Calculated properties

Task: estimate the HSE06 result for Rb2NbCl4F2 [C2/m].
Answer: maximum magnitude of the atomic-sphere moment μ(Nb) 0.42 μ_B

Q: What does HSE06 give for V₃O₅F₃ [Cc]?
A: The maximum magnitude of the atomic-sphere moment μ(V) is 0.74 μ_B and the maximum magnitude of the atomic-sphere moment μ(O) is 0.11 μ_B.

Q: What does HSE06 give for Ca₂Mn(BO₃)₂ [P1̄]?
A: The maximum magnitude of the atomic-sphere moment μ(Mn) is 4.24 μ_B.

Task: estimate the HSE06 result for CsFeOsO6 [P312].
Answer: maximum magnitude of the atomic-sphere moment μ(Fe) 3.98 μ_B

Task: estimate the HSE06 result for AcFeTeO6 [P-31c].
Answer: maximum magnitude of the atomic-sphere moment μ(Fe) 4.06 μ_B

Q: What does HSE06 give for CaGeVO₅ [C2/c]?
A: The maximum magnitude of the atomic-sphere moment μ(V) is 0.79 μ_B.

Q: What does HSE06 give for SrAg₂BiF₈ [P1̄]?
A: The maximum magnitude of the atomic-sphere moment μ(Ag) is 0.34 μ_B.

Q: What does HSE06 give for CrSnO₄ [C2/m]?
A: The maximum magnitude of the atomic-sphere moment μ(Cr) is 1.77 μ_B.

Q: What does HSE06 give for Li₂PbMnI₆ [R3]?
A: The maximum magnitude of the atomic-sphere moment μ(Mn) is 4.62 μ_B.

Q: What does HSE06 give for CuFeF₅ [P1̄]?
A: The maximum magnitude of the atomic-sphere moment μ(Fe) is 4.11 μ_B and the maximum magnitude of the atomic-sphere moment μ(Cu) is 0.80 μ_B.

Task: estimate the HSE06 result for BiMgIrO₆ [P3̄1c].
Answer: maximum magnitude of the atomic-sphere moment μ(Ir) 0.95 μ_B

Q: What does HSE06 give for Fr₃NbF₇ [Cm]?
A: The maximum magnitude of the atomic-sphere moment μ(Nb) is 0.52 μ_B.

Task: estimate the HSE06 result for Ca3Ti2Si4O14 [C2/c].
Answer: maximum magnitude of the atomic-sphere moment μ(Ti) 0.68 μ_B

Task: estimate the HSE06 result for TlPbMnCl₆ [P1].
Answer: maximum magnitude of the atomic-sphere moment μ(Mn) 3.72 μ_B

Q: What does HSE06 give for Fe₂InSnO₆ [P1]?
A: The maximum magnitude of the atomic-sphere moment μ(Fe) is 4.00 μ_B.

Q: What does HSE06 give for NaPbCrCl6 [P-31c]?
A: The maximum magnitude of the atomic-sphere moment μ(Cr) is 2.76 μ_B.

Task: estimate the HSE06 result for C11H13CuNO6 [P21].
Answer: maximum magnitude of the atomic-sphere moment μ(Cu) 0.75 μ_B

Q: What does HSE06 give for silver dichloride [C2/m]?
A: The maximum magnitude of the atomic-sphere moment μ(Ag) is 0.41 μ_B and the maximum magnitude of the atomic-sphere moment μ(Cl) is 0.24 μ_B.

Task: estimate the HSE06 result for NiPtF₆ [R3̄].
Answer: maximum magnitude of the atomic-sphere moment μ(Ni) 1.76 μ_B

Task: estimate the HSE06 result for HfVO₄ [I4₁md].
Answer: maximum magnitude of the atomic-sphere moment μ(V) 0.81 μ_B

Q: What does HSE06 give for LiCuMnCl₄ [Imma]?
A: The maximum magnitude of the atomic-sphere moment μ(Mn) is 4.48 μ_B.

Q: What does HSE06 give for Cu₁₁Mn₁₃O₃₂ [C2/m]?
A: The maximum magnitude of the atomic-sphere moment μ(Mn) is 3.38 μ_B, the maximum magnitude of the atomic-sphere moment μ(Cu) is 0.74 μ_B and the maximum magnitude of the atomic-sphere moment μ(O) is 0.13 μ_B.

Task: estimate the HSE06 result for ZnMnO(PO₄) [C2/c].
Answer: maximum magnitude of the atomic-sphere moment μ(Mn) 3.28 μ_B

Task: estimate the HSE06 result for NaLiMnCl₆ [P312].
Answer: maximum magnitude of the atomic-sphere moment μ(Mn) 3.19 μ_B